We ran PET-OMat-S+D3(BJ) (machine-learned potential) on kyanite (Al2SiO5) (space group P-1) (-3.6% biaxial strain in the (100) plane, other dimensions held) and found that its strain energy is 37.03 meV/atom and its avg. in-plane stress (+ = tension) is -19.11 GPa.

When CdPb6STe6 (space group R3m, #160) (under biaxial strain of -0.5% in the (0001) plane) is calculated with GFN1-xTB (tight binding), the strain energy is 0.317 meV/atom and the avg. in-plane stress (+ = tension) is -0.345 GPa.

We ran PET-MAD-S 1.6 (machine-learned potential) on Al3In2P5 (space group R3m, #160) (under biaxial strain of -1% in the (0001) plane) and found that its strain energy is 2.142 meV/atom and its avg. in-plane stress (+ = tension) is -1.597 GPa.

We ran SevenNet-0 (machine-learned potential) on Hf2Zr6ON (space group Fm-3m) (+1% uniaxial strain along [110]) and found that its strain energy is 0.636 meV/atom and its stress along the uniaxial loading direction (positive for tension) is 1.094 GPa.

We ran PBEsol on cubic GaMn3 (space group Fm-3m, #225) ((111) in-plane biaxial strain of +3%, no out-of-plane cell relaxation) and found that its strain energy is 23.53 meV/atom and its avg. in-plane stress (+ = tension) is 10.66 GPa.

We ran TM on NbTe4 (space group P4/mcc, #124) (under uniaxial strain of +1.5% in the [001] direction) and found that its strain energy is 1.531 meV/atom and its stress along the uniaxial loading direction (positive for tension) is 1.268 GPa.

When Sr2Ca2MgCdP4 (space group Cm) (+1% uniaxial strain along [100]) is calculated with MACE-MPA-0+D3(BJ) (machine-learned potential), the strain energy is 0.527 meV/atom and the stress along the uniaxial loading direction (positive for tension) is 0.710 GPa.

When Pb6S5Se (space group C2/m, #12) (under uniaxial strain of +1.6% in the [100] direction) is calculated with PBEsol, the strain energy is 1.279 meV/atom and the stress along the uniaxial loading direction (positive for tension) is 1.008 GPa.

We ran r2SCAN on MnCrV4 (space group P4/mmm, #123) (under biaxial strain of +2.4% in the (100) plane) (remark: doubtful) and found that its strain energy is 18.42 meV/atom.

When Cu3Co5 (space group R-3m, #166) (under biaxial strain of +2.25% in the (0001) plane) is calculated with PET-OMat-S (machine-learned potential), the strain energy is 12.31 meV/atom and the avg. in-plane stress (+ = tension) is 7.455 GPa.

We ran PBEsol on Ba2SnTiO6 (space group Fm-3m) (-4.5% uniaxial strain along [110], other dimensions held) and found that its strain energy is 29.34 meV/atom and its stress along the uniaxial loading direction (positive for tension) is -16.13 GPa.

We ran PBEsol on Al2Rh3Mo (space group P4/mmm, #123) (uniaxial ε_[001] = +1.5%, ε_⊥ = 0) and found that its strain energy is 3.392 meV/atom and its stress along the uniaxial loading direction (positive for tension) is 4.907 GPa.